clean Mo(110) surface, surface Mo atom (bonded to 10 Mo, and to 2 Cl of the adsorbate; 0.1 Å above the adsorbate-free surface's top heavy atom) beside reacted GaCl3 (split into Ga (on Mo) and 3 × Cl (on Mo)), coverage 0.89 per nm² / r2SCAN on r2SCAN+rVV10 geometries (remark: other products may be lower) / Bader atomic charge q(Mo) in the electronic ground state 0.26 e / Bader charge on Mo in the core-hole state, including the charge of the hole -0.15 e